Simulation summary

Compound  Symmetry  Case  Functional  Remark  Result
monoclinic IGZO (InGaZnO4)  P2/m, No. 10  lithium–tin complex (LiZn–SnIn), cation-ordered supercell, global-minimum configuration found per charge state  HSEsol  the pair may not be bound; not checked against measurements  relaxation volume for q = +2, E_F at the VBM 3.2 Å3; relaxation volume for q = +2, E_F at the CBM 10.5 Å3
reaction Al(C2H5)3F* → Al(C2H5)2F* + C2H5* on Al-terminated γ-TiAl(110)  -  -  harmonic transition-state theory on r²SCAN+rVV10//rev-vdW-DF2  the same calculation in rev-vdW-DF2 missed its lab check on barriers; the slab's lower magnetic state isn't used  log10 k_f(200 °C) in s⁻¹ 4.4; log10 k_f(300 °C) in s⁻¹ 5.7; log10 k_f(400 °C) in s⁻¹ 6.6; log10 of the reverse reaction rate per site in s⁻¹ at unit coverages and 300 °C 2.7
an isolated pair of neutral Co and Sr atoms  -  lowest electronic state found  scalar-relativistic r²SCAN  -  HOMO eigenvalue at an interatomic distance of 0.25 Å -3.01 eV; HOMO eigenvalue at an interatomic distance of 0.3 Å -3.82 eV; HOMO eigenvalue at an interatomic distance of 0.35 Å -4.49 eV; HOMO eigenvalue at an interatomic distance of 0.4 Å -5.11 eV; HOMO eigenvalue at an interatomic distance of 0.45 Å -5.03 eV; HOMO eigenvalue at an interatomic distance of 0.5 Å -3.83 eV
surface Al vacancy on Al-terminated AuAl(001) (P21/m phase)  -  cut: ideal, termination: lowest energy, cell angle β: 92°  r²SCAN + transition-state theory with r²SCAN vibrations  this method missed its lab check on pure metals' adatoms; its lowest form is 2 × Al vacancy plus Al on Au's site plus Au on Al's site plus Al adatom; a lower form of the defect may exist; may depend on the cell's size; this ideal face wouldn't be stable in equilibrium  log10 of the single-defect diffusivity in the [010] direction in cm² s⁻¹ at 300 °C -9.1
CH2C(CH2)CO* fragmentation step giving CH2CCH2* + CO* on an Ru(0001) slab  -  -  rev-vdW-DF2  not checked against measurements  ΔE_rxn (species adsorbed separately) -0.49 eV
amorphous In-Ga oxide (In:Ga = 1:2)  -  O atom (bonded to 1 In and 3 Ga; 3.66 Å from the defect) at interstitial H (charge +1; as a hydroxyl; nearest metals Ga at 2.5 Å, Ga at 2.6 Å, In at 2.7 Å, Ga at 2.7 Å and In at 2.9 Å)  DFT (r2SCAN)  not checked against measurements; a learned potential made the glass; includes a lasting rearrangement of the glass; without the cell's charged background, about 0.2 eV higher per unit of positive charge; with the core hole its sign may differ  initial-state O 1s core-level binding energy shift relative to the O average in the defect-free film 0.34 eV; initial-state O 1s core-level binding energy shift relative to the same atom in the defect-free structure 0.00 eV
fluorinated monoclinic HfO2(-111), with 18.3 F per nm²  -  ligand transfer F* + SiCl3(CH3) → Cl* + SiFCl2(CH3), which hands Cl to a top Hf atom (originally bonded to 5 F and 3 O), 1.31 nm² cell  rev-vdW-DF2//r²SCAN+rVV10  r2SCAN+rVV10 missed its lab check on barriers; the starting site has a lower form; the surface is metastable, as it has a lower form  energy barrier from the adsorbed state 1.08 eV; energy of the transition state relative to the isolated reactants 0.71 eV; reverse activation barrier relative to the adsorbed products 0.74 eV
gas-phase dissociation ZrEtCl2 → ZrCl2 + C2H5  -  -  ωB97M-V//ωB97X-D3(BJ)  not checked against measurements  energy required to break the bond at T = 0 K 3.00 eV
copper segregated at the Mo(110)∥TiN(001) coincidence interface  -  solute coverage 1 atom per 0.84 nm², 12:10 coincidence cell, 26.2° rotation, TiN strained -1.9% and -4.1%  DFT (PBEsol)  the same calculation in r2SCAN missed its lab check; an idealized interface, with no sites tried inside the TiN; the fracture surfaces are metastable  solute-induced change in the work of separation per solute atom in the Rice-Wang model, solute on the TiN side after fracture (negative = embrittling) 2.60 eV
gas-phase dissociative ionization e⁻ + Rh(EtCp)(C2H4)2 → Rh(C2H4)2⁺ + EtCp + 2 e⁻  -  -  B2GP-PLYP-D3(BJ)//ωB97X-D3(BJ)  not checked against measurements; a ground state's spin is unsure  thermochemical onset at 0 K 10.72 eV
amorphous ternary oxide containing gallium and zinc in a mole ratio of 1 to 5  -  Zn atom (neighbours O at 1.92, 1.92 and 2.01 Å; nearest metal Zn at 2.53 Å; 2.18 Å from the defect) at an O vacancy (charge +1; the missing O was bonded to 5 Zn; nearest metals Zn at 2.2 Å, Zn at 2.2 Å, Zn at 2.3 Å, Zn at 2.4 Å and Zn at 2.7 Å)  LAK on r²SCAN geometries  not checked against measurements; a learned potential made the glass; it may ionize in a larger cell; the isotropic part lacks core polarization; this form is never the stable one in HSE06  ⁶⁷Zn isotropic hyperfine parameter A_iso 147 MHz; smallest-magnitude principal component of the zinc-67 hyperfine interaction 136 MHz; intermediate-magnitude principal value of the ⁶⁷Zn hyperfine tensor 139 MHz; ⁶⁷Zn HFC tensor principal value of greatest magnitude 167 MHz
initially bare Ge(100), with buckled dimers (p(2×2)), after adsorbing 9.4 H per nm²  -  reaction H(g) → H(surface), 1.28 nm² cell  RPBE//r²SCAN+rVV10  r2SCAN+rVV10 missed its lab check on metals; a rebuilt layer, which a real surface needn't reach  average ΔE of reaction over the coverage range from zero to the present coverage -2.50 eV
a-In–Ga–Zn–O with cation ratio In:Ga:Zn = 1:1:2  -  O atom (bonded to 1 In and 3 Zn at 1.94 to 2.28 Å), defect-free, melt-quenched sample 6  DFT (r2SCAN)  such values missed their lab check; a learned potential made the glass  ¹⁷O quadrupolar coupling constant C_Q -2.82 MHz; electric-field-gradient (EFG) asymmetry η 0.35
In on Ti's site in amorphous Ti42C17N41  -  mean over sites  DFT (r2SCAN)  a learned potential made the glass  Bader charge on the In atom 1.46 e; atoms-in-molecules (AIM) volume of In 12.9 Å3; magnetic moment of In 0.0 μB; nearest-neighbour distance from In 2.11 Å
a-SiO2 with 4.1 Si-CH3 groups/nm²  -  etch step (*O)2Si(CH3)2 + HF(g) → (*O)2SiF(CH3) + CH4(g) (HF replacing CH3), Si center, neighbors before reaction O (1.64 Å), O (1.65 Å), C (1.84 Å) and C (1.85 Å), scission of the 1.84 Å bond, 1.45 nm² cell  HSE06-D3(BJ)//r²SCAN+rVV10  may include the release of crowding strain; one patch of a glass that a learned potential made; one site of one small amorphous model  computed post-step slab gap (thin slab, incl. surface states, free of gaseous products) 7.39 eV; vacuum-referenced energy of the slab's highest occupied state after reaction and desorption of any volatile product -8.39 eV; vacuum-referenced energy of the slab's lowest unoccupied state after reaction and desorption of any volatile product -1.00 eV
a-In–Ga–Zn–O with cation ratio In:Ga:Zn = 5:1:6  -  O atom (bonded to 3 In and 1 Zn at 1.95 to 2.30 Å), defect-free, melt-quenched sample 1  LAK on r²SCAN geometries  such values missed their lab check; a learned potential made the glass  ¹⁷O quadrupolar coupling constant C_Q 2.76 MHz
0°-aligned WS2 bilayer undergoing interlayer slip from AbA-BcB to AbA-CaC stacking  -  stacking sequence read from the bottom up, capital letters denote anions  DFT (LDA)  not checked against measurements  lattice const. (fixed to the 1L value) 3.131 Å; electrostatic potential step change (top − bottom, in vacuum) 159.8 mV; switchable out-of-plane polarization P_2D (half the absolute change in dipole per area) 0.707 pC/m; barrier height along the sliding path 17.58 meV per unit cell; activation energy per unit area for layer sliding 2.070 meV/Å^2; maximum interlayer shear stress 587 MPa
Si in bcc Mo at the Σ = 3 symmetric tilt boundary, GB plane (112), rotation axis [1-10]  -  1 solute atom per 0.73 nm²  RPBE  the same calculation in r2SCAN missed its lab check  lowest segregation energy, referenced to a substitutional site in bulk Mo (negative values favour segregation) -0.18 eV
orthorhombic ScCd7  Cmcm, No. 63  geometry optimized at the r²SCAN level, axis convention a < c < b  r²SCAN with spin–orbit coupling  -  v_F (Fermi-surface average) 6.57 ×10⁵ m/s
ScPtGe  Pnma  r2SCAN structure, axes b < a < c  r²SCAN with spin–orbit coupling  -  specific Sharvin conductance, (001) plane 0.261 ×10¹⁵ S/m²; specific Sharvin conductance, (100) plane 0.336 ×10¹⁵ S/m²; specific Sharvin conductance, (010) plane 0.547 ×10¹⁵ S/m²; specific Sharvin conductance, (110) plane 0.485 ×10¹⁵ S/m²; specific Sharvin conductance, (101) plane 0.316 ×10¹⁵ S/m²; specific Sharvin conductance, (011) plane 0.495 ×10¹⁵ S/m²
diamond cubic Si  Fd-3m  interstitial As, charge 0, spin 1/2, about Cs symmetry, nucleus: Si with 4 Si at 2.31 to 2.38 Å, 2.83 Å from the atom with the most spin, mean of 2 alike  DD-PBE0 on HSE06 geometries  -  spin-up minus spin-down electron count in the atom's Voronoi cell 0.031 electrons
amorphous Al2O3 with 7.2 F atoms/nm²  -  C atom (bonded to 3 H and Ga, and to Al of the surface) of intact adsorbed GaMe3, adsorption density 0.90 nm⁻²  PBEsol ΔSCF on r²SCAN+rVV10 geometries  its lab check passed, but had no case like this; one small patch, and a learned potential made the glass; the surface is metastable, as it has a lower form; at best metastable, as a reacted form is lower; a bond of the surface opens  BE(C 1s) relative to E_vac of the surface prior to adsorption (single-line experimental calibration) 290.74 eV
the gas-phase dissociative electron attachment e⁻ + SiCl2(NMe2) → SiCl(NMe2)⁻ + Cl  -  -  PBE0-D3(BJ)//ωB97X-D3(BJ)  not checked against measurements  thermochemical onset at 0 K 2.51 eV
Pt(CH2CHCH2)* ⟶ Pt(CH2CHCH)* + H* at the Si-terminated (011) facet of PtSi (lattice constants b < a < c)  -  -  harmonic transition-state theory on r²SCAN+rVV10//rev-vdW-DF2  the same calculation in rev-vdW-DF2 missed its lab check on barriers; the barrier may be too low, as DFT didn't follow the whole path  log10 k_f(200 °C) in s⁻¹ 2.5; log10 k_f(300 °C) in s⁻¹ 4.3; log10 k_f(400 °C) in s⁻¹ 5.6; log10 of the reverse reaction rate per site in s⁻¹ at unit coverages and 300 °C 2.1
antipolar o-ZrO2 (Pbca)  -  in-plane cell vectors of the polar phase's (001) plane scaled by +1% biaxial strain, own orientation of lowest energy  r²SCAN+rVV10  -  unit-cell volume per cation site 33.97 Å3; average in-plane stress (positive = tensile, negative = compressive) 3.6 GPa
electron-attachment-induced fragmentation of vapor-phase FSO3H into OSFO2⁻ and neutral H  -  parent molecule: fluorosulfonic acid  B2GP-PLYP-D3(BJ)//ωB97X-D3(BJ)  not checked against measurements  thermochemical onset at 0 K -0.62 eV
interstitial Ga atom in organosilicate glass (SiCOH) with CH3:Si = 1:1  -  q = +2, average of the lowest-energy sites of the cells  DFT (r2SCAN)  the glass is a bond-switching model  Bader charge on the Ga atom 1.40 e; total spin moment of the cell 1 μB
aqueous Si-N scission of Si(NH2)3-N(SiH3)2 (SiN cluster model) by 2 HF  -  associative reaction path, 1 M etchant as a preformed complex, 3 added explicit waters  B3LYP-D4/C-PCM  this method missed its lab check; probably overstates the barrier, as another protonated group would leave first; another path, with a much lower barrier, may be taken instead; ωB97M-V's Si-N barriers are far below those from measured etch rates  Gibbs free energy increase at 25 °C between the two points that define the ωB97M-V barrier 73.4 kJ mol⁻¹
a Ge dangling bond (backed by two Si and one Ge) near the interface of SiO2 on relaxed Si0.5Ge0.5(001)  -  0.9 Å into the Si0.5Ge0.5 from interface 1, total charge 0, reaction: Ge• + H2O → Ge-OH + H  LC-ωPBE  one path at one site in one model; the released atom ends up bonded, not free; not checked against measurements  forward activation energy 1.25 eV
the gas-phase dissociative ionization e⁻ + GaCl2(OtBu) → GaCl2⁺ + OtBu + 2 e⁻  -  -  r²SCAN-D4//ωB97X-D3(BJ)  not checked against measurements  thermochemical onset at 0 K 11.80 eV
hydroxylated β-Ga2O3(010), with 5.8 terminal OH and 5.8 bridging OH per nm²  -  reaction O-GaMe2* + O → O-GaMe(CH2)* + OH (hydrogen abstraction by a radical; following O-H* + GaMe3 → O-GaMe2* + CH4; the grafted Ga is bonded to one O and one OH of the surface), 1.37 nm² cell  r²SCAN+rVV10  not checked against measurements; a spin crossing wasn't calculated; its electronic state is in doubt  E_a,rev (from adsorbed products) 0.74 eV; energetic span δE, max(E_j − E_i) with state j after state i, desorption included 0.70 eV
fivefold site of GaF3(01-12)  -  ligand transfer F* + BCl3 → Cl* + BFCl2, which hands Cl to a top Ga atom (originally bonded to 5 F), lateral cell area of 2.01 nm²  r²SCAN+rVV10  this method missed its lab check on barriers; a lower path may exist; the saddle may be that of another motion  energy barrier from the adsorbed state 0.17 eV; energy of the transition state relative to the isolated reactants -0.99 eV; reverse activation barrier relative to the adsorbed products 0.09 eV